DFT results

When EuAl2S4 (Cccm) is calculated with r2SCAN, the ⟨V_Bader⟩(Eu) is 21.2 Å³, the ⟨V_Bader⟩(Al) is 5.1 Å³ and the ⟨V_Bader⟩(S) is 32.1 Å³.
We ran r2SCAN on RbLiInF5 (C2/c) and found that its ⟨V_Bader⟩(Rb) is 25.9 Å³, its ⟨V_Bader⟩(Li) is 3.2 Å³, its ⟨V_Bader⟩(In) is 11.2 Å³ and its ⟨V_Bader⟩(F) is 17.6 Å³.
We ran r2SCAN+U on Li2CdNpF8 (I-4) and found that its ⟨V_Bader⟩(Li) is 3.1 Å³, its ⟨V_Bader⟩(Cd) is 13.3 Å³, its ⟨V_Bader⟩(Np) is 15.1 Å³ and its ⟨V_Bader⟩(F) is 14.0 Å³.
When Ba2Pd6Sb (C2/m) is calculated with r2SCAN, the ⟨V_Bader⟩(Ba) is 23.7 Å³, the ⟨V_Bader⟩(Pd) is 20.4 Å³ and the ⟨V_Bader⟩(Sb) is 22.3 Å³.
When Ir2Pd3 (R-3m) is calculated with r2SCAN, the ⟨V_Bader⟩(Ir) is 14.6 Å³ and the ⟨V_Bader⟩(Pd) is 14.5 Å³.
We ran r2SCAN+U+rVV10 on RbK2CrCl6 (P2_1/c) and found that its ⟨V_Bader⟩(Rb) is 27.4 Å³, its ⟨V_Bader⟩(K) is 21.7 Å³, its ⟨V_Bader⟩(Cr) is 9.2 Å³ and its ⟨V_Bader⟩(Cl) is 33.3 Å³.
We ran r2SCAN on NpIr3B2 (P6/mmm) and found that its ⟨V_Bader⟩(Np) is 18.1 Å³, its ⟨V_Bader⟩(Ir) is 16.5 Å³ and its ⟨V_Bader⟩(B) is 6.8 Å³.
We ran r2SCAN on ScPS (P4/nmm) and found that its ⟨V_Bader⟩(Sc) is 9.8 Å³, its ⟨V_Bader⟩(P) is 18.1 Å³ and its ⟨V_Bader⟩(S) is 22.0 Å³.
We ran r2SCAN on SmCuSn (P6_3mc) and found that its ⟨V_Bader⟩(Sm) is 19.5 Å³, its ⟨V_Bader⟩(Cu) is 18.6 Å³ and its ⟨V_Bader⟩(Sn) is 29.1 Å³.
We ran r2SCAN on CuAl (Cm) and found that its ⟨V_Bader⟩(Cu) is 16.8 Å³ and its ⟨V_Bader⟩(Al) is 9.4 Å³.
When berndtite (SnS2) (P-3m1) is calculated with r2SCAN+rVV10, the ⟨V_Bader⟩(Sn) is 14.4 Å³ and the ⟨V_Bader⟩(S) is 27.4 Å³.
When SrMg3In (P2_1/m) is calculated with r2SCAN, the ⟨V_Bader⟩(Sr) is 24.6 Å³, the ⟨V_Bader⟩(Mg) is 20.1 Å³ and the ⟨V_Bader⟩(In) is 58.0 Å³.
We ran r2SCAN+rVV10 on C12H12CrO6 (R3) and found that its ⟨V_Bader⟩(Cr) is 9.1 Å³, its ⟨V_Bader⟩(H) is 5.0 Å³, its ⟨V_Bader⟩(C) is 9.6 Å³ and its ⟨V_Bader⟩(O) is 18.1 Å³.
When ordered Mg0.5Hg0.5Se (C2/m) is calculated with r2SCAN+rVV10, the ⟨V_Bader⟩(Mg) is 6.3 Å³, the ⟨V_Bader⟩(Hg) is 26.1 Å³ and the ⟨V_Bader⟩(Se) is 32.4 Å³.
We ran r2SCAN on Hf3Ni4Bi4 (I-42m) and found that its ⟨V_Bader⟩(Hf) is 15.3 Å³, its ⟨V_Bader⟩(Ni) is 17.0 Å³ and its ⟨V_Bader⟩(Bi) is 29.6 Å³.
When Ba3In2Al (P21/c) is calculated with r2SCAN, the ⟨V_Bader⟩(Ba) is 34.6 Å³, the ⟨V_Bader⟩(In) is 47.6 Å³ and the ⟨V_Bader⟩(Al) is 36.7 Å³.
When La2InGa2 (C2/m) is calculated with r2SCAN, the ⟨V_Bader⟩(La) is 26.4 Å³, the ⟨V_Bader⟩(In) is 27.0 Å³ and the ⟨V_Bader⟩(Ga) is 26.4 Å³.
When Mg2Ag7InSb2 (Cmmm) is calculated with r2SCAN, the ⟨V_Bader⟩(Mg) is 6.5 Å³, the ⟨V_Bader⟩(Ag) is 20.7 Å³, the ⟨V_Bader⟩(In) is 18.6 Å³ and the ⟨V_Bader⟩(Sb) is 31.3 Å³.
We ran r2SCAN on TaPd5Pt6 (Immm) and found that its ⟨V_Bader⟩(Ta) is 11.5 Å³, its ⟨V_Bader⟩(Pd) is 14.2 Å³ and its ⟨V_Bader⟩(Pt) is 16.6 Å³.
When RbBeTiSe3 (P2_1/m) is calculated with r2SCAN+rVV10, the ⟨V_Bader⟩(Rb) is 26.9 Å³, the ⟨V_Bader⟩(Be) is 2.3 Å³, the ⟨V_Bader⟩(Ti) is 10.6 Å³ and the ⟨V_Bader⟩(Se) is 34.0 Å³.
When Rh9PdPt2 (P4/mmm) is calculated with r2SCAN, the ⟨V_Bader⟩(Rh) is 13.7 Å³, the ⟨V_Bader⟩(Pd) is 14.0 Å³ and the ⟨V_Bader⟩(Pt) is 15.7 Å³.
We ran r2SCAN on Mg3Ga (I4/mmm) and found that its ⟨V_Bader⟩(Mg) is 10.7 Å³ and its ⟨V_Bader⟩(Ga) is 48.9 Å³.
When CuAu-type NaBi is calculated with r2SCAN+rVV10, the ⟨V_Bader⟩(Na) is 10.1 Å³ and the ⟨V_Bader⟩(Bi) is 45.3 Å³.
When Li6OsN4 (P4_2/nmc) is calculated with r2SCAN, the ⟨V_Bader⟩(Li) is 3.1 Å³, the ⟨V_Bader⟩(Os) is 15.8 Å³ and the ⟨V_Bader⟩(N) is 18.3 Å³.
When RhPd9Pt2 (P4/mmm) is calculated with r2SCAN, the ⟨V_Bader⟩(Rh) is 14.8 Å³, the ⟨V_Bader⟩(Pd) is 14.5 Å³ and the ⟨V_Bader⟩(Pt) is 16.9 Å³.
When Bi3W2SbO12 (P1) is calculated with r2SCAN, the ⟨V_Bader⟩(Bi) is 18.6 Å³, the ⟨V_Bader⟩(W) is 9.0 Å³, the ⟨V_Bader⟩(Sb) is 17.6 Å³ and the ⟨V_Bader⟩(O) is 13.2 Å³.
We ran r2SCAN on Sr3Ca7 (C2/m) and found that its ⟨V_Bader⟩(Sr) is 33.4 Å³ and its ⟨V_Bader⟩(Ca) is 52.8 Å³.
We ran r2SCAN+rVV10 on Cs5AuPoO2 (P4/mmm) and found that its ⟨V_Bader⟩(Cs) is 38.6 Å³, its ⟨V_Bader⟩(Au) is 35.6 Å³, its ⟨V_Bader⟩(Po) is 65.2 Å³ and its ⟨V_Bader⟩(O) is 16.1 Å³.
We ran r2SCAN+U+rVV10 on MnIn3Br5 (I4/mcm) and found that its ⟨V_Bader⟩(Mn) is 14.3 Å³, its ⟨V_Bader⟩(In) is 28.5 Å³ and its ⟨V_Bader⟩(Br) is 35.0 Å³.
When K2ZnCr4O14·2H2O (P-1) is calculated with r2SCAN, the ⟨V_Bader⟩(K) is 20.3 Å³, the ⟨V_Bader⟩(Zn) is 8.6 Å³, the ⟨V_Bader⟩(Cr) is 7.3 Å³, the ⟨V_Bader⟩(O) is 17.3 Å³ and the ⟨V_Bader⟩(H) is 1.8 Å³.
We ran r2SCAN on B2 ScMg (Pm-3m) and found that its ⟨V_Bader⟩(Sc) is 18.4 Å³ and its ⟨V_Bader⟩(Mg) is 28.2 Å³.
We ran r2SCAN on AgV2S4 (C2/m) and found that its ⟨V_Bader⟩(Ag) is 18.0 Å³, its ⟨V_Bader⟩(V) is 9.1 Å³ and its ⟨V_Bader⟩(S) is 22.8 Å³.